Task: estimate the harmonic transition-state theory on optB88-vdW//rev-vdW-DF2 result for the conversion of adsorbed CH₃CH₂I to adsorbed CH₂CH₂I plus adsorbed hydrogen on Ru(0001) covered beforehand by 0.6 p-cymene per nm² (1.59 nm² cell, cymene: p-cymene) (remark: the same calculation in rev-vdW-DF2 missed its lab check on clean surfaces' barriers; the saddle is mainly another motion than the bond's breaking; may be too fast, as any rise to the separated fragments isn't counted; a reactant or product has no intact minimum; further bonds break past the saddle).
Answer: log10 k_fwd (s⁻¹) at 200 °C 11.8, log10 k_fwd (s⁻¹) at 300 °C 12.0 and log10 k_fwd (s⁻¹) at 400 °C 12.2

Task: estimate the HSE06 on r2SCAN geometries result for a Zn atom (bonded to 3 O; 2.57 Å from the defect) at interstitial H (charge -1; as a hydroxyl; nearest metals Zn at 2.5 Å, Zn at 2.5 Å, Zn at 2.5 Å, Zn at 2.6 Å and Zn at 3.1 Å) in amorphous In-Zn oxide (In:Zn = 1:5) (remark: such values missed their lab check; a learned potential made the glass; it may ionize in a larger cell; metals trap two of the electrons, and in HSE06 such forms are almost never as stable as charge +1).
Answer: ⁶⁷Zn NQCC (C_Q) 11.7 MHz

Task: estimate the r2SCAN meta-GGA result for Fe substituting for Al in rhombohedral perovskite LaAlO₃ (M_tot = 4 μ_B at q = +1, M_tot = 5 μ_B at q = 0) (remark: the carrier changes its orbital on the way; from an extrapolated curve; such barriers missed their lab check, and real ones can be far lower).
Answer: classical barrier to electron trapping by the defect in charge state +1, from configuration-coordinate curves 0.92 eV and classical hole trapping barrier from configuration-coordinate potential energy curves, defect charge 0 before capture 0.00 eV

Task: estimate the detailed balance with unit sticking on rev-vdW-DF2 result for Ru(chd)(CO)3 adsorbed on Al/Ru-terminated RuAl(110) (chd: 1,3-cyclohexadiene) (remark: this method missed its lab check on binding energies).
Answer: log₁₀ of the desorption rate coefficient in s⁻¹ at 200 °C -19.5, log₁₀ of the desorption rate coefficient in s⁻¹ at 300 °C -12.5 and log₁₀ of the desorption rate coefficient in s⁻¹ at 400 °C -7.6

Task: estimate the r2SCAN+rVV10 result for a bilayer of GaSe-type GaInTe2 (Te-In-Ga-Te from the bottom) on GaSe-type GaInTe2 (Te-Ga-In-Te from the bottom) sliding from AbbA BccB to AbbA CaaC stacking (stacking written from the bottom layer up, anion sites capitalized) (remark: this method missed its lab check).
Answer: shear soliton width (Frenkel-Kontorova model) 3.95 nm

Q: What does r2SCAN+rVV10//rev-vdW-DF2 give for MoO₂F₂* → MoOF₂* + O* on Mo(110) with 10.7 × 10¹⁴ O atoms/cm² present beforehand (surface cell area 1.12 nm²) (remark: the same calculation in rev-vdW-DF2 missed its lab check on clean surfaces' barriers; the layer has a lower arrangement that the search missed; the barrier may be far too high, as the path may not begin at the reactant's lowest pose; the layer rearranges into a higher form than its reference, and a lower one may exist; the clean surface was searched harder than the layer)?
A: The change in transition-state energy from the clean surface, with both energies relative to the gas is 2.35 eV.

Q: What does LAK on r2SCAN geometries give for an O atom (bonded to 1 Ga and 2 Zn; 3.18 Å from the defect) at an O vacancy (charge +2; the missing O was bonded to 3 Ga; nearest metals Ga at 2.3 Å, Ga at 2.3 Å, Ga at 2.9 Å, Ga at 3.0 Å and Zn at 3.3 Å) in amorphous Ga-Zn oxide (Ga:Zn = 5:1) (remark: such values missed their lab check; a learned potential made the glass; includes a lasting rearrangement of the glass; the sign means little, as η is near 1)?
A: The oxygen-17 quadrupolar coupling C_Q is 4.90 MHz.

Task: estimate the HSE06 on r2SCAN+rVV10 geometries result for ferroelectric orthorhombic (Pca2_1) Hf₀.₅Zr₀.₅O₂ with 1.56% uncompensated oxygen vacancies (per O site) ((111) epitaxial film, biaxial strain of 0%, alloy modelled by one Hf₁₆Zr₁₆O₆₃ SQS, spatially uniform switching where the spacer layers turn polar and the polar layers turn into spacers) (remark: not checked against measurements).
Answer: ΔE_sw (switching barrier) 58.2 meV per formula unit

Q: What does optB88-vdW//rev-vdW-DF2 give for the reaction Ti(CH3)2Cp2(g) + 18 SiH2Cl2(g) → TiSi2(s) + 16 SiCl2(g) + 12 CH4(g) + 4 HCl(g) (remark: this method missed its lab check, putting depositions too far uphill)?
A: The electronic energy of reaction is 12.62 eV, the reaction free energy at 200 °C with each gas at 1 bar is 4.24 eV, the reaction free energy at 300 °C with each gas at 1 bar is 2.30 eV and the reaction free energy at 400 °C with each gas at 1 bar is 0.40 eV.

Task: estimate the spin-polarized r2SCAN+rVV10 on geometries relaxed without spin result for a shorted metal-ferroelectric-metal structure of Pca2_1 Hf₀.₅Zr₀.₅O₂(001) with O-terminated RuO₂(100) as top and bottom electrodes (8 cation planes thick, ordered alloy, rutile RuO2 strained to fit the film, abrupt single-domain model, polarization counted from cubic fluorite, with 1/2 O removed for each outermost cation at its top interface, polarized away from the top interface) (remark: not checked against measurements; an energy is sensitive to spin; the reference film became distorted at an interface; includes any change in the interface's reconstruction).
Answer: O extraction energy from the stoichiometric interface (μ_O from O₂ at 0 K, no correction applied) 2.47 eV per O removed

Task: estimate the r2SCAN on HSE06 geometries result for Ge substituting for Zr paired with the F interstitial in monoclinic ZrO₂ (space group P2₁/c, #14) (charge 0, spin 1/2, about C1 symmetry, nucleus: Zr with 8 O at 2.05 to 2.38 Å, 2.23 Å from the atom with the most spin) (remark: a lower, rearranged state exists; the isotropic part lacks core polarization; in a test radical the isotropic part was over 25% off the all-electron value).
Answer: ⁹¹Zr anisotropic hyperfine coupling constant b (A∥ = a + 2b) 0.41 MHz

Q: What does r2SCAN meta-GGA give for Rh substituting for In in cubic InAl₃P₄ (space group P4̄3m, #215) (ordered alloy)?
A: The Q_Bader(Rh), q = +2 is 0.03 e, the Q_Bader(Rh), q = +1 is 0.05 e, the Q_Bader(Rh), q = -1 is 0.07 e and the Q_Bader(Rh), q = -2 is -0.07 e.

Task: estimate the PBE0-D3(BJ)/SMD//B3LYP-D4 result for the aqueous cleavage of the Ti-O bond of Ti(OH)3-OTi(OH)3 (a cluster model of TiO2) by HF (1 further explicit water, etchant at 1 mol/L, a path on which the metal first binds the new group) (remark: this method missed its lab check; the metal has fewer neighbors than in many solids, so may react far more easily than its film; the metal may hold too few waters; ωB97M-V's barriers on metals are below measured ones; forms with a further bridge, which can be much lower, were left out).
Answer: Δ‡G at 25 °C (greatest increase from the reactants or any preceding local minimum) 56.5 kJ/mol and common logarithm of the transition-state theory (TST) rate per bond per second in 1 molar etchant at 25 °C 2.9

Q: What does DD-PBE0 on HSE06 geometries give for S on O's site next to Ti on Hf's site in monoclinic HfO2 (space group P21/c) (charge -1, spin 1/2, on the O site with 3 Hf at a mean 2.08 Å, about C1 symmetry, nucleus: O with 1 Ti at 2.02 Å and 3 Hf at 2.10 to 2.20 Å, 2.02 Å from the atom with the most spin) (remark: the sign means little, as η is near 1)?
A: The nuclear quadrupole coupling constant of ¹⁷O is 0.68 MHz.

Task: estimate the r2SCAN+rVV10 result for one Hf atom on free-standing monolayer h-BN with a Stone-Wales defect (where it lands from below) (remark: this method missed its lab check; the atom heals the defect).
Answer: h above the central plane of the sheet -2.04 Å

Q: What does ωB97M-V/SMD//B3LYP-D4 give for the aqueous-phase reaction between H₃PO₄ and Sn(OH)(OSnOH) forming P(O)(OH)₂(OSnOH) and Sn(OH)₂ (non-ionized species at 1 mol·L⁻¹ in pure water, solvent not modeled explicitly) (remark: checked against only a few measurements)?
A: The Gibbs free energy change for the reaction at 25 °C is -48.7 kJ/mol and the change in electronic energy on reaction is -48.5 kJ/mol.

Q: What does r2SCAN+rVV10 give for one He atom in amorphous MgAl2O4 (at one cell's lowest site, centred 2.48 Å from the nearest atom of the undisturbed glass, closest contact He to O 2.54 Å, at rest) (remark: a learned potential made the glass)?
A: The largest harmonic wavenumber of the guest species with the host immobilized is 390 1/cm, the 2nd highest harmonic normal-mode frequency of the gas species with the glass network fixed is 270 1/cm and the 3rd highest harmonic vibrational wavenumber of the guest in the rigid glass is 150 1/cm.

Task: estimate the r2SCAN on HSE06 geometries result for Ir substituting for Ti in rutile TiO₂ (space group P4₂/mnm, #136) (charge +1, spin 1, about D2h symmetry, nucleus: O with 3 Ti at 1.88 to 1.99 Å, 5.39 Å from the atom with the most spin, mean of 4 alike).
Answer: Voronoi atomic spin population ρ 0.005 electrons

Task: estimate the HSE06 (partly with r2SCAN force constants) + T-matrix and Boltzmann transport result for Mn substituting for Ga in beta-Ga₂O₃ (octahedral Ga site, neutral charge state with 4 unpaired electrons, defect concentration 1×10²⁰ cm⁻³) (remark: the same calculation in r2SCAN missed its lab check; leaves out scattering by the defect's spin or reorientation; the longest shear waves are probably too slow).
Answer: ⟨τ_ph-def⁻¹⟩ at 1 THz 0.30 ns⁻¹

Task: estimate the r2SCAN + Boltzmann transport result for fluorite PtAl2(110) with 8.1 O atoms per nm², deposited at random and annealed (mean of 2 samples, 148 Å² surface cell) (remark: this method missed its lab check on pure metals).
Answer: degree of diffuse electron scattering, 1 - p (0 when purely specular) 0.852, thickness-normalized surface resistivity contribution, Δρ·t per surface, thick film, current-direction average 12.38 μΩ cm nm, (ρ_film − ρ_0)·t/2 for a thick film with two identical surfaces, j ∥ [11̄0] 11.36 μΩ cm nm and (ρ_film − ρ_0)·t/2 for a thick film with two identical surfaces, j ∥ [001] 13.41 μΩ cm nm

Q: What does r2SCAN+rVV10 give for one Ne atom in amorphous Al3O3N (at one cell's bottleneck, in a ring of 6 Al, 3 N and 3 O atoms, centred 1.12 Å from the nearest atom of the undisturbed glass, closest contact Ne to Al 2.12 Å, at the transition state) (remark: a learned potential made the glass; bonds of the glass change; the top is approximate, as no saddle converged)?
A: The Ne Bader charge is -0.08 e, the maximum displacement magnitude among the glass matrix atoms is 1.08 Å and the distortion energy of the glass matrix is 1.97 eV.

Q: What does r2SCAN meta-GGA give for an In atom (neighbours O at 2.09, 2.23, 2.24, 2.34 and 2.58 Å; H at 1.83 Å; nearest metal In at 3.19 Å; 1.83 Å from the defect) at an O vacancy with one H 3.3 Å away (charge -1; as H on metal; the missing O was bonded to 3 In; the metals nearest to the vacant site are In at 1.4 Å, In at 1.9 Å, In at 2.3 Å, In at 3.1 Å and In at 3.8 Å) in In₂O₃ (amorphous) (remark: such values missed their lab check, which had only other elements; a learned potential made the glass; metals trap two of the electrons, and in HSE06 such forms are almost never as stable as charge +1; the sign means little, as η is near 1)?
A: The C_Q(¹¹⁵In) is 321 MHz and the asymmetry parameter η of the electric field gradient tensor is 0.90.

Q: What does RPBE give for an ordered alloy formed by replacing 1 out of every 8 Al atoms with Sn in AlN (space group P6₃mc, #186) (wurtzite structure, neutral Al₇SnN₈ supercell, space group Cm, uniaxial tension along [0001], all other stress components relaxed) (remark: may be of another magnetic state; the cell distorts with no load, and only one orientation of that was followed)?
A: The true stress at 1% elongation is 2.68 GPa, the true stress at 2.5% elongation is 6.76 GPa, the true stress at 5% elongation is 13.4 GPa, the true stress at 7.5% elongation is 19.3 GPa, the true stress at 8.8% elongation is 21.7 GPa and the true stress at 10% elongation is 23.8 GPa.

Q: What does LC-ωPBE-D3(BJ)/SMD//B3LYP-D4 give for the aqueous oxidation of the Si-Si bond of SiH(OSiH3)(SiH3)-SiH3 (a cluster model of silicon's native oxide) by H2O2 with HF (3 further explicit waters, etchant at 1 mol/L, its parts already together, multistep oxidation) (remark: this method missed its lab check; the change with temperature is unreliable)?
A: The common logarithm of the transition-state theory (TST) rate per bond per second with 1 molar pre-associated etchant at 80 °C is -7.3.

Q: What does r2SCAN+rVV10//rev-vdW-DF2 give for the reaction 1/3 [CuI]3(g) + SiH(CH3)3(g) → Cu(s) + SiI(CH3)3(g) + 1/2 H2(g) (remark: this method missed its lab check, putting depositions too far uphill)?
A: The electronic energy of reaction is -0.93 eV, the reaction free energy at 200 °C with each gas at 1 bar is -0.91 eV, the reaction free energy at 300 °C with each gas at 1 bar is -0.90 eV and the reaction free energy at 400 °C with each gas at 1 bar is -0.90 eV.

Q: What does rev-vdW-DF2 give for the reaction CoH(PF3)4(g) + 1/2 H2O2(g) → Co(s) + 4 PF3(g) + H2O(g) (remark: this method missed its lab check, putting depositions too far uphill)?
A: The electronic energy of reaction is 0.37 eV, the reaction free energy at 200 °C with each gas at 1 bar is -2.52 eV, the reaction free energy at 300 °C with each gas at 1 bar is -3.08 eV and the reaction free energy at 400 °C with each gas at 1 bar is -3.62 eV.

Q: What does HSE06 (relaxed in HSE06) give for V_O in a-In-Sb-O (In:Sb = 5:1) (averaged across sites, E_F at the CBM, relative to half the O₂ energy) (remark: a learned potential made the glass; not checked against measurements)?
A: The formation energy in charge state +2 is 2.41 eV.

Task: estimate the HISS result for Ni on La's site in hexagonal La2O3 (space group P-3m1) (net spin 2 μB at charge -1 and 1 μB at charge -2, in a metastable form at charge -1) (remark: it has rearranged away from the named sites).
Answer: configuration-coordinate difference ΔQ between the q = -1 and q = -2 equilibrium geometries 3.41 amu^½ Å and maximum atomic displacement between charge states -1 and -2 0.30 Å

Task: estimate the B2GP-PLYP-D3(BJ)//ωB97X-D3(BJ) result for gaseous SeMePh (name: methyl(phenyl)selenium) (remark: not checked against measurements).
Answer: VIE 7.76 eV and first adiabatic ionization energy 7.71 eV

Task: estimate the RPBE//rev-vdW-DF2 result for CH₃NC adsorbed on Ni-terminated δ-Ni₂Si(100) (axes b < a < c) precovered with 15.3 Si per nm² (surface cell area 1.05 nm²) (remark: the same calculation in rev-vdW-DF2 missed its lab check on clean surfaces).
Answer: ΔE_f (vs. CH₄(g), NH₃(g), H₂(g)) 3.74 eV and ΔE_ads relative to the clean surface (positive = weaker adsorption) 0.49 eV

Q: What does rev-vdW-DF2 give for the reaction CH3CH(CH3)OH* → CH3C(CH3)OH* + H* on Ir(111) precovered with 1.9 (EtCp) per nm² (1.61 nm² cell) (remark: this method missed its lab check on clean surfaces' barriers; it binds differently on the clean surface; the clean surface's cell may differ in width)?
A: The change in transition-state energy from the clean surface, with both energies relative to the gas is 0.16 eV.

Q: What does r2SCAN meta-GGA give for Na substituting for Ga in GaN (charge -1, Cs but nearly C3v symmetry, atom: the defect's Na, with 4 N as neighbours) (remark: a nearby empty level may soften the modes too much)?
A: The Einstein wavenumber ν̃_E in the stiffest direction with the remaining atoms held fixed is 320 1/cm, the Einstein-oscillator wavenumber ν̃_E for one atom vibrating along its second-stiffest axis in an otherwise rigid lattice is 307 1/cm and the Einstein-oscillator wavenumber ν̃_E for one atom vibrating along its axis of smallest force constant in an otherwise rigid lattice is 292 1/cm.